PtAl2 [Fm-3m], S migration by the interstitial mechanism, at rest S takes a site of Pt and pushes that atom out
functional: r2SCAN+rVV10 + harmonic transition-state theory on rescaled r2SCAN geometries and vibrations
remark: not checked against measurements; the lowest interstitial has a host atom off its site, which may take a high barrier to reach; in the undisturbed crystal it would dissolve less, bind to vacancies much more strongly and perhaps move faster
log10 of the diffusivity in m²/s (100 °C): -39.1
log10 of the diffusivity in m²/s (400 °C): -24.8
log10 of the diffusivity in m²/s (800 °C): -18.2
activation energy of diffusion (Arrhenius slope at 400 °C): 2.36 eV
log10 of the diffusion prefactor D0 in m²/s (400 °C): -7.1

gas-phase protonolysis TS for TaBr5 + (CH3)2NNH2 → Ta(CH3N(CH3)NH)Br4 + HBr, singlet path
functional: ωB97X-D3(BJ)
magnitude of the imaginary frequency: 750 cm-1
total Hirshfeld charge on the first reactant's atoms: -0.25 e

indium gallium zinc oxide (InGaZnO4) [P2/m], Sn(In)–Zn(Ga) pair, with its cations ordered, on the In site with 6 O neighbours at a mean 2.19 Å, net spin 1 μB at charge +1 and 0 μB at charge 0
functional: HISS + one-dimensional multiphonon theory with HSE06 coupling
remark: such values missed their lab check badly, and real capture can be far faster
direct multiphonon capture cross-section at 300 K (hole capture at charge 0): 4.9e-16 cm²

gaseous CoH(iPr-amd), name: (N,N'-diisopropylacetamidinato)hydridocobalt
functional: ωB97M-V//ωB97X-D3(BJ)
remark: not a one-electron transition, so may not be a spectrum's first strong band
Co 3d share of the orbital emptied by vertical ionization: 93 %
root-mean-square radius of the orbital emptied by vertical ionization: 0.9 Å

bare Pt(111) surface, ordered monolayer of the alkyne C6H10 (R-C≡CH → RCC* + ½ H2, R = butyl), 3.75 molecules per nm², 1 per cell
functional: optB88-vdW on rev-vdW-DF2 geometries
remark: not checked against measurements
reaction energy per molecule (from the uncoated surface and the gas, negative if favourable): -1.47 eV

reaction Rh(cyclo[CCHCHCHCH])* → Rh* + cyclo[CCHCHCHCH]* on Si-terminated MnP-type RhSi(011) (axes b < a < c) precovered with 15.2 Si per nm², 1.58 nm² cell
functional: harmonic transition-state theory on optB88-vdW//rev-vdW-DF2
remark: the same calculation in rev-vdW-DF2 missed its lab check on clean surfaces' barriers; the surface itself rearranges; an adsorbed state may be short-lived; the saddle has no imaginary mode on a rigid slab
log10 of the forward rate constant in s⁻¹ (200 °C): 1.0
log10 of the forward rate constant in s⁻¹ (300 °C): 3.1
log10 of the forward rate constant in s⁻¹ (400 °C): 4.6

baddeleyite-type HfO2, N(O)–Li(i) pair, charge -1, spin 1/2, on the O site with 4 Hf at a mean 2.20 Å, about C1 symmetry, nucleus: Hf with 7 O at 2.05 to 2.24 Å, 3.41 Å from the atom with the most spin
functional: r2SCAN on HSE06 geometries
remark: hardly checked against measurements for such a metal; this charge is never the stable one; the orbital term is left out, and may be large; the isotropic part lacks core polarization
isotropic ¹⁷⁷Hf hyperfine coupling a: 20.3 MHz
axial ¹⁷⁷Hf hyperfine coupling b (A∥ = a + 2b): -1.00 MHz

amorphous Ni72Al18C10, melt-quenched, begun with parallel moments, atoms at rest, two spin channels in parallel
functional: LDA + Kubo-Greenwood on PBEsol geometries
remark: the same calculation in PBEsol missed its lab check on glasses; spin mixing could raise it; some light atoms bonded to each other; a learned potential made the glass
residual resistivity: 93.5 μΩ cm

initially bare tetragonal SrTiO3(001), SrO-ended, after adsorbing 2.5 HBr per nm², 1.21 nm² cell
functional: r2SCAN+rVV10
mean Bader charge before the modification (surface O bonded to 1 H of the added atoms): -1.39 e
mean Bader charge after the modification (surface O bonded to 1 H of the added atoms): -1.39 e
mean length of the intact back bonds to Sr, Ti before the modification (surface O bonded to 1 H of the added atoms): 2.504 Å
mean length of the intact back bonds to Sr, Ti after the modification (surface O bonded to 1 H of the added atoms): 2.480 Å

Sn_3 cluster on the clean ZrN(100) surface, lowest heaped or upright form
functional: r2SCAN+rVV10
shortest Sn-Sn distance within the cluster: 2.79 Å
shortest distance to a surface N atom: 2.31 Å
net Bader charge on the cluster: -0.84 e
net Hirshfeld spin moment on the cluster: 0.0 μB
adhesion energy against the free cluster frozen in this shape (positive if bound): 5.64 eV

Ge, As(Ge)–Bi(Ge) pair, in its lowest form at each charge
functional: r²SCAN
relaxation volume (charge 0): 17.8 Å³
slope of the formation energy with tensile biaxial strain in the (001) plane (charge 0): -104 meV/%
slope of the formation energy with tensile strain under uniaxial stress along [110] (charge 0, minimum over orientations): -65 meV/%
slope of the formation energy with tensile strain under uniaxial stress along [110] (charge 0, maximum over orientations): -36 meV/%

organosilicate glass (SiCOH) with CH2 as a quarter of its bridges (modelled as Si32C16O48H32), reaction Si-C + H2S → Si-SH + H-C of one molecule with one Si-C bond, at one 1.86 Å bond picked as typical, with the attacked Si bonded to 2 O and 2 C, and the leaving C to 2 H and 2 Si at angles of 107°, 110° and 115° to the bond
functional: PBE0-D3(BJ) on r2SCAN+rVV10 geometries
remark: not checked against measurements; the glass is a bond-switching model
energy of the molecule beside the bond before it reacts (relative to the free gas and the empty glass): -0.51 eV

Cu substituting for Al at the coincidence interface of RuAl(110) with N-terminated TiN(111), one solute atom per 1.64 nm², matched at 13:21 surface cells, rotated by 11.3°, TiN strained by 1.7% and -1.2%
functional: r²SCAN
remark: not checked against measurements; an idealized interface, with no sites tried inside the TiN; the host has moments that may be an artifact; may not be fully relaxed
free-surface segregation energy from a substitutional site in bulk RuAl (negative if bound) (solute on the RuAl fracture surface): -0.26 eV

Co [P63/mmc], step running along [-12-10] that results from misorientation towards (0001) on the (10-11) surface, unreconstructed, terrace ending in a close pair of planes, one layer high, from the vicinal (30-34) surface with terraces 14.5 Å wide, lowest-energy edge termination in PBEsol, whose least coordinated atom is Co with 7 neighbours, for the Co atom with 7 neighbours within 2.92 Å
functional: GGA-PBEsol
outward displacement from the bulk site (normal to the vicinal surface): -0.10 Å
mean change in its bond lengths from the bulk: -1.9 %
centre of its occupied d states (relative to the Fermi level): -2.03 eV
atomic magnetic moment: 1.83 μB

Ru adatom on pseudomorphic 2 ML Co/Rh(111)
functional: GGA-PBEsol
remark: functionals disagree on its spin; the added element's arrangement is assumed
distance to the nearest Co atom (at the easiest hop's saddle): 2.26 Å
height above the clean surface's outermost atom (at the easiest hop's saddle): 1.58 Å
Bader charge (at the easiest hop's saddle): -0.17 e
magnitude of its Hirshfeld spin moment (at the easiest hop's saddle): 1.87 μB

CH3C(CH2)NCCHN adsorbed on Co/Si-terminated CoSi2(110)
functional: rev-vdW-DF2
shortest bond from adsorbate C to surface Si: 1.98 Å
shortest bond from adsorbate C to surface Co: 2.02 Å
shortest bond from adsorbate H to surface Co: 1.77 Å
shortest bond from adsorbate N to surface Si: 1.82 Å
C-H bond length within the adsorbate: 1.16 Å
longest C-C bond length within the adsorbate: 1.49 Å

indium zinc oxide (amorphous, 1 In per 1 Zn), O atom (bonded to 3 In and 1 Zn; 2.61 Å from the defect) at an O vacancy holding one H (charge -1; as H on metal; the missing O was bonded to 1 In and 3 Zn; nearest metals Zn at 2.2 Å, Zn at 2.2 Å, Zn at 2.2 Å, In at 2.3 Å and Zn at 2.7 Å)
functional: r²SCAN
remark: not checked against measurements; a learned potential made the glass; it may ionize in a larger cell; metals trap two of the electrons, and in HSE06 such forms are almost never as stable as charge +1; without the cell's charged background, about 0.2 eV higher per unit of positive charge; with the core hole its sign may differ
initial-state O 1s binding-energy shift (relative to its element's mean in the defect-free film): -0.09 eV
initial-state O 1s binding-energy shift (relative to the same atom without the defect): -0.33 eV

dissociative electron attachment to gas-phase SbH2(NiPr2) yielding SbH(NiPr2)⁻ + H
functional: B2GP-PLYP-D3(BJ)//ωB97X-D3(BJ)
remark: not checked against measurements
thermochemical threshold energy at 0 K: 1.47 eV

the reaction 2 Co(tmeda)Cl2(g) + SiCl4(g) + 4 H2(g) → Co2Si(s) + 2 tmeda(g) + 8 HCl(g), tmeda: tetramethylethylenediamine
functional: ωB97M(2) with measured sublimation enthalpies and rev-vdW-DF2's formation energy of the solid
remark: the same calculation in ωB97M-V missed its lab check
reaction enthalpy at 298 K: 4.70 eV

Sr-doped tetragonal (P42/nmc) Hf0.5Zr0.5O2 with Sr on 3.12% of cation sites and compensating vacancies on 1.56% of O sites, clamped to the polar phase's (111) plane at -1% biaxial strain, in its own lowest orientation, one quasi-random Zr16Hf15SrO63 cell
functional: LDA
remark: the same calculation in r2SCAN+rVV10 missed its lab check; the tetragonal cell is distorted, and is tetragonal only on average
energy relative to the polar Pca21 film: 18.6 meV per formula unit

an N vacancy with added H and F near the interface of Si3N4 on Si(001), 0.1 Å into the Si from interface 1
functional: HSE
remark: one site in one model
net spin moment (charge state +1): 0.00 μB

Ru(0001) surface with a 1/4 ML p(2×2) oxygen adlayer in hcp hollow sites, C atom (in C8H20N2Si; bonded to 2 H, N and C; C-N 1.47 Å, C-C 1.52 Å; one of 2 alike) of reacted SiH2(NEt2)2 (split into C8H20N2Si (on O and Ru) and 2 × H (on Ru)), coverage 0.57 per nm²
functional: r2SCAN+rVV10
remark: other products may be lower
shortest bond length C-H: 1.09 Å
longest bond length C-H: 1.10 Å
height above the adsorbate-free surface's top heavy atom: 3.1 Å

a-InGaZnO (In:Ga:Zn = 5:1:6), In atom (bonded to 5 O; 2.85 Å from the defect) at an O vacancy holding one H (charge -1; as H on metal; the missing O was bonded to 3 In and 1 Ga; nearest metals In at 2.2 Å, In at 2.6 Å, Ga at 2.7 Å, In at 2.8 Å and In at 3.3 Å)
functional: HSE06 on r2SCAN geometries
remark: such values missed their lab check, which had only other elements; a learned potential made the glass; it may ionize in a larger cell; metals trap two of the electrons, and in HSE06 such forms are almost never as stable as charge +1
quadrupole coupling C_Q of ¹¹⁵In: 158 MHz

surface decomposition of CH2CHC* to CHCHC* + H* on the Si termination of Mo5Si3(110)
functional: rev-vdW-DF2
remark: not checked against measurements
reaction energy (each species adsorbed separately): 0.21 eV

[Hf(C2H5O2)(OH)5]2− in water, octahedral, singlet, ligand bound by 1 alcohol O, protonated at alcohol O; ligand, in any protonation state: ethylene glycol
functional: ωB97M-V/SMD//B3LYP-D4 with 12 explicit outer waters
total intrinsic atomic orbital charge on the outer waters: -0.79 e

the gas-phase oxidative addition IrH(CO)3 + CH4 → IrH2(CH3)(CO)3
functional: ωB97M-V//ωB97X-D3(BJ)
remark: this method missed its lab check on activation energies
activation enthalpy at 298 K (from separated reactants, singlet path): 90.0 kJ/mol

gallium zinc oxide (amorphous, 5 Ga per 1 Zn), H atom (neighbours Ga at 1.55 Å (which has 3 O), Zn at 2.02 Å (4 O); nearest O at 2.69 and 2.70 Å) at interstitial H (charge -1; as H on metal; nearest metals Ga at 1.5 Å, Zn at 2.0 Å, Ga at 3.0 Å, Ga at 3.3 Å and Ga at 3.3 Å)
functional: r²SCAN
remark: such values missed their lab check, which had only other elements; a learned potential made the glass; usually not the lowest form at this charge; includes a lasting rearrangement of the glass
quadrupole coupling C_Q of ²H: 0.078 MHz
field-gradient asymmetry η: 0.16

the gas-phase oxidative addition Rh(Me-amd)(CO) + HF → RhH(Me-amd)F(CO), Me-amd: N,N'-dimethylacetamidinate
functional: ωB97M-V//ωB97X-D3(BJ)
remark: this method missed its lab check on activation energies
activation enthalpy at 298 K (from separated reactants, singlet path): 9.9 kJ/mol

α-Al2O3 [R-3c], La on Al's site next to interstitial Cu, charge +3, spin 1, about C1 symmetry, nucleus: O with 4 Al at 1.90 to 2.13 Å and 1 Cu at 1.92 Å, 1.92 Å from the atom with the most spin
functional: HSE
remark: the sign means little, as η is near 1
quadrupole coupling eQVzz/h of ¹⁷O: -3.46 MHz
field-gradient asymmetry η: 0.94

α-cristobalite SiO2(101) surface with 4.9 single silanol groups per nm², band of the antisymmetric Si-O stretch of O bonded to two Si (one mode per cell) at the reacting site before the step O-SiMe3* + WF6 → O-WF5* + SiMe3F (earlier: SiMe3(NMe2) binds at O-H and loses NMe2 as HNMe2), 1.6 nm² cell
functional: r2SCAN+rVV10
remark: such values missed their lab check in r2SCAN+rVV10
harmonic wavenumber: 1086 cm-1
harmonic wavenumber with D in place of H: 1086 cm-1

IrCl(CO)3* → IrCl(CO)2* + CO* step on a mixed Al/Ir-terminated IrAl(110) slab carrying 2.0 co-adsorbed CH3CH(CH2)CH3 per nm², 1.02 nm² cell
functional: rev-vdW-DF2
remark: this method missed its lab check on clean surfaces' barriers; a bond is so stretched that an adsorbate may be little more than its pieces; an adsorbed state may be short-lived; it may split as it lands; further bonds break past the saddle
activation barrier from the adsorbed reactant: 0.40 eV

a bilayer of GaSe-type GaInS2 (S-Ga-In-S from the bottom) on SnS2 sliding from AbC AbbA to AbC BccB stacking, sites lettered from the bottom, anions in capitals, strained to a common lattice
functional: rev-vdW-DF2
remark: not checked against measurements
lattice constant: 3.705 Å
change in the electrostatic potential step (vacuum above minus below): 7.9 mV
switchable 2D polarization (half the magnitude of the change in the vertical dipole per area): 0.035 pC/m
peak interlayer shear stress (out of AbC AbbA stacking): 380 MPa